Simulation summary

monoclinic ThK$_2$Se$_3$ (C2/m) by r2SCAN + spin-orbit coupling → magnitude of the valence-band spin splitting 0.00 meV, valence-band linear Rashba/Dresselhaus spin-splitting coefficient 0.00 eV Å, magnitude of the conduction-band spin splitting 0.00 meV, spin-splitting parameter α of the conduction band 0.00 eV Å
monoclinic RhNa$_2$KF$_6$ (P2$_1$/c) by r2SCAN + spin-orbit coupling → magnitude of the valence-band spin splitting 0.00 meV, valence-band linear Rashba/Dresselhaus spin-splitting coefficient 0.00 eV Å, magnitude of the conduction-band spin splitting 0.00 meV, spin-splitting parameter α of the conduction band 0.00 eV Å
LaInS2 (R3m) by r2SCAN + spin-orbit coupling → magnitude of the valence-band spin splitting 0.00 meV, magnitude of the conduction-band spin splitting 35 meV, spin-splitting parameter α of the conduction band 0.28 eV Å
orthorhombic AuAgBaS$_2$ (Cmme) by r2SCAN + spin-orbit coupling → magnitude of the valence-band spin splitting 0.00 meV, valence-band linear Rashba/Dresselhaus spin-splitting coefficient 0.00 eV Å, magnitude of the conduction-band spin splitting 0.00 meV, spin-splitting parameter α of the conduction band 0.00 eV Å
monoclinic C$_{15}$H$_{20}$BrNO$_3$ (P2$_1$) by r2SCAN + spin-orbit coupling → magnitude of the valence-band spin splitting 0.00 meV, magnitude of the conduction-band spin splitting 0.00 meV
CdI2-type HfS$_2$ by r2SCAN + spin-orbit coupling → magnitude of the valence-band spin splitting 0.00 meV, valence-band linear Rashba/Dresselhaus spin-splitting coefficient 0.00 eV Å, magnitude of the conduction-band spin splitting 0.00 meV, spin-splitting parameter α of the conduction band 0.00 eV Å
orthorhombic Na$_2$CsI$_3$ (Immm) by r2SCAN + spin-orbit coupling → magnitude of the valence-band spin splitting 0.00 meV, valence-band linear Rashba/Dresselhaus spin-splitting coefficient 0.00 eV Å, magnitude of the conduction-band spin splitting 0.00 meV, spin-splitting parameter α of the conduction band 0.00 eV Å
orthorhombic AuCsSe$_2$ (Cmcm) by r2SCAN + spin-orbit coupling → magnitude of the valence-band spin splitting 0.00 meV, valence-band linear Rashba/Dresselhaus spin-splitting coefficient 0.00 eV Å, magnitude of the conduction-band spin splitting 0.00 meV, spin-splitting parameter α of the conduction band 0.00 eV Å
rhombohedral Al$_3$AgCs$_2$F$_{12}$ (R$\bar{3}$m) by r2SCAN + spin-orbit coupling → magnitude of the valence-band spin splitting 0.00 meV, valence-band linear Rashba/Dresselhaus spin-splitting coefficient 0.00 eV Å, magnitude of the conduction-band spin splitting 0.00 meV, spin-splitting parameter α of the conduction band 0.00 eV Å
triclinic C$_{22}$H$_{18}$N$_4$O$_2$ (P$\bar{1}$) by r2SCAN + spin-orbit coupling → magnitude of the valence-band spin splitting 0.00 meV, valence-band linear Rashba/Dresselhaus spin-splitting coefficient 0.00 eV Å, magnitude of the conduction-band spin splitting 0.00 meV, spin-splitting parameter α of the conduction band 0.00 eV Å
tetragonal CaSrCs$_2$Sb$_2$ (P$\bar{4}$m2) by r2SCAN + spin-orbit coupling → magnitude of the valence-band spin splitting 0.00 meV, magnitude of the conduction-band spin splitting 0.00 meV
trigonal TaAgTeO$_6$ (P$\bar{3}$1c) by r2SCAN + spin-orbit coupling → magnitude of the valence-band spin splitting 0.00 meV, valence-band linear Rashba/Dresselhaus spin-splitting coefficient 0.00 eV Å, magnitude of the conduction-band spin splitting 0.00 meV, spin-splitting parameter α of the conduction band 0.00 eV Å
monoclinic BeLiBr$_3$ (P2$_1$/m) by r2SCAN + spin-orbit coupling → magnitude of the valence-band spin splitting 0.00 meV, valence-band linear Rashba/Dresselhaus spin-splitting coefficient 0.00 eV Å, magnitude of the conduction-band spin splitting 0.00 meV, spin-splitting parameter α of the conduction band 0.00 eV Å
cubic Na$_3$TeF (Pm$\bar{3}$m) by r2SCAN + spin-orbit coupling → magnitude of the valence-band spin splitting 0.00 meV, valence-band linear Rashba/Dresselhaus spin-splitting coefficient 0.00 eV Å, magnitude of the conduction-band spin splitting 0.00 meV, spin-splitting parameter α of the conduction band 0.00 eV Å
rhombohedral Sn$_2$InLiBr$_6$ (R3) by r2SCAN + spin-orbit coupling → magnitude of the valence-band spin splitting 0.00 meV, valence-band linear Rashba/Dresselhaus spin-splitting coefficient 0.14 eV Å, magnitude of the conduction-band spin splitting 120 meV, spin-splitting parameter α of the conduction band 0.71 eV Å
triclinic Cr$_3$Y$_2$O$_{12}$ (P$\bar{1}$) by r2SCAN + spin-orbit coupling → magnitude of the valence-band spin splitting 0.00 meV, valence-band linear Rashba/Dresselhaus spin-splitting coefficient 0.00 eV Å, magnitude of the conduction-band spin splitting 0.00 meV, spin-splitting parameter α of the conduction band 0.00 eV Å